Ge3 N8 Si3 (R3), neutral V_N (next to 3 Ge), 28-atom cell, μi = μi(pure element) by SevenNet-0 (machine-learned potential) => defect formation enthalpy ΔHf 1.48 eV
Ge1 N2 O1 Si1, (100) surface slab, thickness: approx. 10 Å, indexing: ordered cell, substitution: As for outermost N by PBE0@PBE => theoretical smallest valence-to-conduction band gap at the same k-point 3.058 eV
Ta4CN3 (Fmm2) by PET-MAD-S 1.6 (machine-learned potential) => cell volume per atom 10.9 Å³ per atom
Cd3 Mg2 O6 Zn1 (Cm), Ni_Cd (site 2 of 3), 1 out of 6 by r2SCAN => unit-cell parameter a 17.60 Å, b-axis lattice constant 3.349 Å, c 5.777 Å, average distance from the dopant site to its 4 nearest neighbors 1.963 Å, ΔV_atom/V_atom -3.129 %